Sn2CTe6 [C222] | GGA-PBE | density: 4.178 g/cm³ | mean distance to the nearest neighbour: 2.496 Å | lattice constant a: 7.177 Å | lattice constant b: 14.41 Å | lattice constant c: 7.803 Å | mean distance from the Te site to its first shell of neighbours: 2.530 Å
LaSnScTiO6 [F-43m], lattice parameters set to LaSnAlTiO6 values | r2SCAN meta-GGA | theoretical smallest direct gap: 2.649 eV
RuCo3GeSi3 [R3], (0001)-plane biaxial strain: -0.75% | GGA-PBEsol | strain normal to the (0001) plane: 0.627 %
Pb3ZrTi2O9 [Pm] | PBE+U (remark: doubtful) | hole mass (harmonic mean over directions): 0.600 m_e
Sn2S3Se [Pm] | vdW-DF2 | theoretical smallest direct gap: 0.275 eV
TaNbO5 [P2/m] | GGA-PBEsol | lattice constant a: 5.681 Å | lattice constant b: 3.559 Å | lattice constant c: 11.98 Å | density: 4.851 g/cm³ | mean distance to the nearest neighbour: 1.856 Å | β of the conventional cell: 90.06 °
tetragonal Nb3Si | BLYP (remark: doubtful: it includes the strain energy of another functional's geometry) | energy of formation: -0.30 eV per atom
LaMn2Ge2 [I4/mmm], spins ferromagnetic | GGA-PBE | net moment: 0.76 μB per atom [experimental value: LaMn2Ge2 (I4/mmm): saturation moment per atom = 0.62 μB (single crystal, 0 K, magnetization)]